First-principles data

Q: What does BEEF-vdW give for BaTl2 (P63/mmc) (compare: elements)?
A: The energy of formation ΔE_f at the BEEF-vdW level is -0.358 eV per atom and the standard deviation σ_BEEF of the formation energy E_f is 0.139 eV per atom.

Task: estimate the r2SCAN meta-GGA result for tetragonal LiB3C (P4/mbm).
Answer: G 64 GPa and Young's modulus E 171 GPa

Q: What does r2SCAN meta-GGA give for orthorhombic Sr2Au2ZnAs (Pmma)?
A: The bulk modulus B_0 is 56 GPa.

Task: estimate the r2SCAN meta-GGA result for triclinic NiV3S6 (P1).
Answer: density 4.01 g/cm3, decomposition energy ΔE_d (compound minus competing phases) 32 meV atom⁻¹, E_coh 4.65 eV per atom and density of states at the Fermi level 0.10 per eV per atom

Q: What does HSE06 hybrid DFT give for monoclinic Li5Be2Cd3P5 (C2)?
A: The theoretical minimum direct band gap is 2.39 eV.

Q: What does r2SCAN+rVV10 give for orthorhombic Pt4Se3Cl2 (Pmmm)?
A: The average volume per atom is 21.8 A^3/atom.

Q: What does r2SCAN+rVV10 give for CsInSn2Te6 (P-31m)?
A: The theoretical band gap is 0.18 eV.

Q: What does r2SCAN meta-GGA give for hexagonal Y3BeB5 (P-62m)?
A: The formation energy per atom is -0.50 eV per atom.

Task: estimate the r2SCAN+rVV10 result for orthorhombic Pb2OI2 (Ibam).
Answer: density 7.17 g/cm3 and E_coh 3.36 eV per atom

Task: estimate the r2SCAN+rVV10 result for trigonal Sc2Sb3Te3I9 (P31m).
Answer: average volume per atom 37.6 A^3/atom

Q: What does PBE0 give for monoclinic Tl2SbF5 (Cm)?
A: The average volume per atom is 20.2 A^3/atom.

Q: What does r2SCAN meta-GGA give for UPS (P4/nmm) (remark: the magnetic order is undecided)?
A: The min(E_non-FM) − E_FM is 0.7 meV per magnetic atom.